First-principles data

compound  system  functional  remark  gallium-71 quadrupolar coupling C_Q [MHz]  electric-field-gradient (EFG) asymmetry η
amorphous InGaZnO4 of low density (5.53 g/cm³)  Ga atom (bonded to 4 O; 3.19 Å from the defect) at an O vacancy holding one H (charge -1; as H on metal; the missing O was bonded to 2 In and 1 Ga; nearest metals In at 1.4 Å, In at 2.1 Å, Ga at 2.7 Å, Ga at 3.2 Å and Zn at 3.2 Å)  r²SCAN  such values missed their lab check; a learned potential made the glass; it may ionize in a larger cell; metals trap two of the electrons, and in HSE06 such forms are almost never as stable as charge +1  -11.1  0.64